{"compound": "4H-SiC", "system": "B–B complex (B_C–B_C), 4H polytype, charge -1, spin 1/2, on the quasi-cubic site of C and the quasi-cubic site of C, about Cs symmetry", "method": "DD-PBE0 on HSE06 geometries", "combined contribution of all boron atoms to the net spin magnetisation [electrons]": 0.45, "combined contribution of all carbon atoms to the net spin magnetisation [electrons]": 0.28, "combined contribution of all silicon atoms to the net spin magnetisation [electrons]": 0.27}
{"compound": "alpha-quartz SiO2", "system": "B–B complex (B_Si–B_Si), q = -1, S = 1/2, approximately C1 symmetry", "method": "hybrid DFT (HSE06)", "combined contribution of all boron atoms to the net spin magnetisation [electrons]": -0.02, "combined contribution of all oxygen atoms to the net spin magnetisation [electrons]": 1.02, "combined contribution of all silicon atoms to the net spin magnetisation [electrons]": 0.00}